Calculated properties

With r2SCAN on HSE06 geometries, we obtain for the La–Cu complex (La(Hf)–Cu(i)) in monoclinic HfO2 (charge -1, spin 1/2, about C1 symmetry, nucleus: Hf with 7 O at 2.10 to 2.26 Å and 1 Cu at 2.69 Å, 2.69 Å from the atom with the most spin) (remark: hardly checked against measurements for such a metal; this charge is never the stable one; the orbital term is left out, and may be large; the isotropic part lacks core polarization) an A_iso(¹⁷⁷Hf) of -3.94 MHz and a ¹⁷⁷Hf dipolar HFC A_dip (A∥ = A_iso + 2A_dip) of 3.33 MHz.